{"formula": "amorphous indium gallium oxide (1:1 In:Ga) with one O replaced by F", "case": "at an O site with original bond lengths of 1.84 and 1.86 Å (Ga–O) and 2.08 Å (In–O), EF at the CBM, relative to ½F2 and ½O2", "xc": "r2SCAN meta-GGA", "remark": "a learned potential made the glass; not checked against measurements; one site in one model; includes a lasting rearrangement of the glass", "formation energy (charge -1) [eV]": 1.88}
{"formula": "IrO(EtCp) adsorbed on Ir(211)", "xc": "r2SCAN+rVV10//rev-vdW-DF2", "remark": "the same calculation in rev-vdW-DF2 missed its lab check", "formation energy (against Ir(s), CH4(g), H2O(g) and H2(g)) [eV]": 5.78}
{"formula": "CoCl adsorbed on (100)-oriented CoSi with Co/Si termination after predeposition of 15.4 Si atoms/nm²", "case": "in-plane cell area 1.56 nm²", "xc": "rev-vdW-DF2", "remark": "this method missed its lab check on clean surfaces; the surface itself rearranges; the layer rearranges into a higher form than its reference, and a lower one may exist; an adsorbed state may be short-lived; the layer is metastable", "formation energy (against Co(s), HCl(g) and H2(g)) [eV]": -1.13}
{"formula": "BF* on B-precovered Mo(110), 23.2 B nm⁻²", "case": "in-plane cell area 1.12 nm²", "xc": "RPBE//rev-vdW-DF2", "remark": "the same calculation in rev-vdW-DF2 missed its lab check on clean surfaces", "formation energy (against BH3(g), HF(g) and H2(g)) [eV]": -2.64, "change in adsorption energy from the clean surface (positive if weaker) [eV]": -0.39}
{"formula": "SiH3SiH2 adsorbed on the silicon-terminated (112) face of tetragonal MoSi2 already covered with 7.3 oxygen atoms per square nanometer", "case": "in-plane cell area 1.24 nm²", "xc": "RPBE//rev-vdW-DF2", "remark": "the same calculation in rev-vdW-DF2 missed its lab check on clean surfaces; the surface itself rearranges; the layer rearranges into a lower form than its reference; the layer has a lower arrangement that the search missed; may include a further rebuilding of the surface", "formation energy (against SiH4(g) and H2(g)) [eV]": -0.16, "change in adsorption energy from the clean surface (positive if weaker) [eV]": 0.21}
{"formula": "oxygen vacancy in 1:1:2 amorphous In-Ga-Zn oxide (In:Ga:Zn cation ratio)", "case": "site-averaged, Fermi level at the conduction band minimum (n-type limit), ½O2 reference", "xc": "r2SCAN meta-GGA", "remark": "a learned potential made the glass; not checked against measurements; some of its traps are shallow in r2SCAN, and may ionise in a larger cell", "formation energy (charge 0) [eV]": 3.64}
{"formula": "fluorine substituting for oxygen in amorphous indium gallium zinc oxide (In:Ga:Zn = 3:1:2)", "case": "at an O site originally bonded to Zn at 1.94 Å, Ga at 1.95 Å, Zn at 2.06 Å, In at 2.24 Å, Fermi level at the conduction band minimum, against ½F2 and ½O2", "xc": "HSE06 (relaxed in HSE06)", "remark": "a learned potential made the glass; not checked against measurements; one site in one model; may include the glass's own relaxation; includes a lasting rearrangement of the glass", "formation energy (charge -1) [eV]": 2.21}
{"formula": "RuH2 adsorbed on Al-terminated RuAl(100)", "xc": "r2SCAN+rVV10//rev-vdW-DF2", "remark": "the same calculation in rev-vdW-DF2 missed its lab check", "formation energy (against Ru(s) and H2(g)) [eV]": 0.13}
{"formula": "O at an interstitial site in amorphous In-Ga oxide (In:Ga = 3:1 at. ratio)", "case": "site that forms a peroxide in charge state 0, with one O bonded to Ga at 2.07 Å and In at 2.25 and 2.61 Å and the other to In at 2.05 and 2.19 Å, EF at the CBM, referenced to ½O2", "xc": "DD-PBE0", "remark": "a learned potential made the glass; not checked against measurements, and a related check on crystals missed; one site in one model", "formation energy (charge 0) [eV]": 1.04, "formation energy (charge -2) [eV]": -0.62}
{"formula": "fluorine substituting for oxygen in amorphous indium gallium zinc oxide (In:Ga:Zn = 1:3:2)", "case": "O position, pre-defect bond distances (Å): 1.79 (Ga), 1.94 (Zn), 2.10 (Zn), 2.41 (In), EC − EF = 0, ref. ½F2 and ½O2", "xc": "HISS", "remark": "a learned potential made the glass; not checked against measurements; one site in one model", "formation energy (charge +1) [eV]": -0.23}
{"formula": "cyclic C(CH2CH3)(SiH)CHCHCHCH adsorbed on Si-terminated NiSi2(111)", "xc": "RPBE//rev-vdW-DF2", "remark": "the same calculation in rev-vdW-DF2 missed its lab check", "formation energy (against CH4(g), SiH4(g) and H2(g)) [eV]": 8.26}
{"formula": "peroxide defect (q = +2) formed by hole self-trapping in amorphous In-Zn oxide with In:Zn = 1:5", "case": "on atoms within a few Å of an O site at the top of the valence band, originally bonded to Zn at 1.97 Å, Zn at 1.98 Å, Zn at 2.09 Å, In at 2.10 Å, Fermi level at the conduction band minimum, against the perfect film", "xc": "HSE06 hybrid DFT", "remark": "a learned potential made the glass; not checked against measurements, and a related check on crystals missed; one site in one model", "formation energy (charge +2) [eV]": 2.80}
{"formula": "O vacancy with two H inside, in amorphous InGaZnO (cation ratio In:Ga:Zn = 1:4:1)", "case": "average over sites, Fermi energy at the conduction band bottom, with respect to ½O2 and ½H2", "xc": "HISS", "remark": "a learned potential made the glass; not checked against measurements", "formation energy (charge +2) [eV]": 4.68, "formation energy (charge 0) [eV]": 4.26}
{"formula": "CH3N(C)CH2CO on Ni(111)", "xc": "RPBE//rev-vdW-DF2", "remark": "the same calculation in rev-vdW-DF2 missed its lab check", "formation energy (against CH4(g), NH3(g), H2O(g) and H2(g)) [eV]": 6.57}
{"formula": "Nb(N(CH3)2)4 adsorbate on the Si-terminated NbSi2(10-12) slab", "xc": "RPBE//rev-vdW-DF2", "remark": "the same calculation in rev-vdW-DF2 missed its lab check", "formation energy (against Nb(s), CH4(g), NH3(g) and H2(g)) [eV]": 9.33}
{"formula": "Cl on O's site in amorphous In-Ga-Zn oxide (In:Ga:Zn = 1:3:6)", "case": "at an O site originally bonded to Ga at 1.83 Å, Zn at 2.04 Å, In at 2.13 Å, Fermi level at the conduction band minimum, against ½Cl2 and ½O2", "xc": "DD-PBE0", "remark": "a learned potential made the glass; not checked against measurements; one site in one model", "formation energy (charge +1) [eV]": 1.76, "formation energy (charge -1) [eV]": 1.98}
{"formula": "interstitial H in amorphous InGaZnO4 of low density (5.53 g/cm³)", "case": "mean over sites, Fermi level at the conduction band minimum, against ½H2", "xc": "HISS", "remark": "a learned potential made the glass; not checked against measurements", "formation energy (charge +1) [eV]": -0.25, "formation energy (charge -1, counting only the hydride at -1) [eV]": 0.48}
{"formula": "self-trapped-hole peroxide state (q = +2) in a-In-Ga-Zn-O with In:Ga:Zn = 10:1:1", "case": "in the few-Å vicinity of a VBM O atom, initially threefold coordinated (Zn 1.91 Å, In 2.09 Å, In 2.11 Å), electron chemical potential at the CBM, w.r.t. the pristine film", "xc": "HSE06 hybrid DFT", "remark": "a learned potential made the glass; not checked against measurements, and a related check on crystals missed; one site in one model", "formation energy (charge +2) [eV]": 2.24}
{"formula": "an O vacancy near the interface of Al2O3 on 4H-SiC(0001)", "case": "5.9 Å into the amorphous Al2O3 from interface 1, the Si face, (0001), of 4H-SiC against Al2O3, at a site bonded to 3 Al, Fermi level at the VBM of 4H-SiC, against O2 molecules", "xc": "HSE06 hybrid DFT", "remark": "one site in one model; includes a wider rearrangement of the stack; not converged with the cell's size; a lower structure may be missing; not checked against measurements", "formation energy (charge +2) [eV]": 1.94}
{"formula": "CH3CH adsorbed on Al3Sc(111) exposing both Al and Sc atoms", "xc": "RPBE//rev-vdW-DF2", "remark": "the same calculation in rev-vdW-DF2 missed its lab check", "formation energy (against CH4(g) and H2(g)) [eV]": 1.78}
{"formula": "VN (vanadium nitride)", "sg": "P-6m2, No. 187", "case": "neutral N vacancy", "xc": "PBEsol on r2SCAN geometries", "remark": "not checked against measurements", "formation energy (against N2) [eV]": 3.91}
{"formula": "Hf(HN(CH3)2)(NH) adsorbed at the Hf/N-terminated (100) face of HfN", "xc": "RPBE//rev-vdW-DF2", "remark": "the same calculation in rev-vdW-DF2 missed its lab check; the program warned about an electronic state", "formation energy (against Hf(s), CH4(g), NH3(g) and H2(g)) [eV]": 1.90}
{"formula": "MoO2(HBr)(NH)* on the Mo/N-terminated β-Mo2N(001) surface", "xc": "RPBE//rev-vdW-DF2", "remark": "the same calculation in rev-vdW-DF2 missed its lab check; some starts fell apart, so it may be short-lived", "formation energy (against Mo(s), HBr(g), NH3(g), H2O(g) and H2(g)) [eV]": -1.42}
{"formula": "SiHCl2 on Si-terminated CoSi2(111)", "xc": "rev-vdW-DF2", "remark": "this method missed its lab check", "formation energy (against HCl(g), SiH4(g) and H2(g)) [eV]": -2.63}
{"formula": "ZnCl on Rh(111)", "xc": "RPBE//rev-vdW-DF2", "remark": "the same calculation in rev-vdW-DF2 missed its lab check", "formation energy (against Zn(s), HCl(g) and H2(g)) [eV]": -1.52}
{"formula": "CH2CHC on Ru(0001)", "xc": "r2SCAN+rVV10//rev-vdW-DF2", "remark": "the same calculation in rev-vdW-DF2 missed its lab check", "formation energy (against CH4(g) and H2(g)) [eV]": 2.35}
{"formula": "ring-C6 adsorbed on Si-terminated Mo3Si(110)", "case": "ring-C6: a ring of bare carbon atoms", "xc": "RPBE//rev-vdW-DF2", "remark": "the same calculation in rev-vdW-DF2 missed its lab check", "formation energy (against CH4(g) and H2(g)) [eV]": 13.06}
{"formula": "V_N near the Si3N4/Al0.25Ga0.75N interface on the polar faces of Al0.25Ga0.75N", "case": "0.8 Å into the Al0.25Ga0.75N from interface 2, the N face, (000-1), of Al0.25Ga0.75N against Si3N4, at a site bonded to 3 Ga + 1 Si, Fermi level at the VBM of Al0.25Ga0.75N, against N2 molecules", "xc": "r2SCAN meta-GGA", "remark": "one site in one model; not checked against measurements", "formation energy (charge +3) [eV]": 2.01, "formation energy (charge +2) [eV]": 2.41, "formation energy (charge +1) [eV]": 2.27, "formation energy (charge 0) [eV]": 4.49, "formation energy (charge -1) [eV]": 6.95, "formation energy (charge -2) [eV]": 10.52}
{"formula": "O at an interstitial site in amorphous In-Zn oxide (In:Zn = 2:1 at. ratio)", "case": "at a site where it rests at charge 0 as a peroxide ion, with O bonded to In at 2.20 Å, In at 2.26 Å, and O bonded to In at 2.18 Å, In at 2.26 Å, In at 2.31 Å, Fermi level at the conduction band minimum, against ½O2", "xc": "r2SCAN meta-GGA", "remark": "a learned potential made the glass; not checked against measurements, and a related check on crystals missed; one site in one model", "formation energy (charge 0) [eV]": 0.71, "formation energy (charge -2) [eV]": 0.14}
{"formula": "CHCHCH on Co(0001)", "xc": "r2SCAN+rVV10//rev-vdW-DF2", "remark": "the same calculation in rev-vdW-DF2 missed its lab check", "formation energy (against CH4(g) and H2(g)) [eV]": 3.33}
{"formula": "Ga vacancy near the interface of Al2O3 on GaN(0001)", "case": "6.1 Å into the GaN from interface 1, the Ga face, (0001), of GaN against Al2O3, at a site bonded to 4 N, Fermi level at the VBM of GaN, against α-Ga", "xc": "HISS", "remark": "one site in one model; the defect moves or rebonds away from this site; not converged with the cell's size; a hybrid's energy for a metal is a doubtful reference; not checked against measurements", "formation energy (charge +4) [eV]": 3.71, "formation energy (charge +3) [eV]": 4.33, "formation energy (charge +2) [eV]": 5.51}
{"formula": "AlH3I on Al-terminated Al3Ta(110)", "xc": "optB88-vdW//rev-vdW-DF2", "remark": "the same calculation in rev-vdW-DF2 missed its lab check", "formation energy (against Al(s), HI(g) and H2(g)) [eV]": -2.56}